When CuAgCo$_{2}$ (space group P$\bar{6}$m2) (on the lattice of Co2AgAl) is calculated with GGA-PBE, the ρ × λ (directional average) is 7.683 10⁻¹⁶ Ω m², the basal-plane ρλ is 6.367 10⁻¹⁶ Ω m² and the c-axis resistivity scaling figure of merit (ρ$_{0λ}$) is 13.09 10⁻¹⁶ Ω m².

We ran GGA-PBE on Ti$_{3}$HfSi$_{8}$ (space group C222) and found that its d$_{max}$ from Si to its first coordination shell is 3.314 Å.

We ran GGA-PBEsol on InAgEu$_{6}$ (space group P$\bar{6}$m2) and found that its volume is 30.5 Å^3/atom.

We ran PBEsol+D3(BJ) on AlB$_{3}$N$_{4}$ (space group P$\bar{4}$3m) and found that its volume is 6.9 Å^3/atom.

We ran GGA-PBEsol on γ-Li$_{3}$PS$_{4}$ and found that its hole conductivity effective mass (directional harmonic mean) is 1.385 m₀.

We ran r²SCAN on Eu2CrMnSb4 (space group Imm2) (remark: doubtful) and found that its magnetization M is 0.06 Bohr magnetons per atom.

We ran PET-OMat-S (machine-learned potential) on ZrHf$_{3}$CN$_{3}$ (space group R3m) (-0.5% uniaxial strain along [0001]) and found that its volume is 12.0 Å^3/atom.

We ran SCAN on Zr$_{3}$NbSi$_{4}$ (space group Pmmm) and found that its D(E) averaged from about 0.2 eV below to about 0.2 eV above E$_{F}$ is 0.453 states/eV per atom.

When TaTiO$_{4}$ (space group I4$_{1}$md) is calculated with r²SCAN (remark: doubtful: the gap is so narrow that the bands may be crossed or inverted), the calculated E$_{gap}$ is 0.04 eV.

We ran GGA-PBE on Ir$_{3}$PdGeSi (space group Pmma) (at 3 GPa) and found that its D(E) averaged from about 0.4 eV below to about 0.4 eV above E$_{F}$ is 0.555 states/eV per atom.

When GaAlO3 (space group Cm) is calculated with GGA-PBE, the volume is 10.3 Å^3/atom.

When Hf$_{2}$SrBaO$_{6}$ (space group P4/mmm) (P4/mmm order with 67% unlike pairs) is calculated with SevenNet-l3i5 (machine-learned potential), the volume is 14.5 Å^3/atom.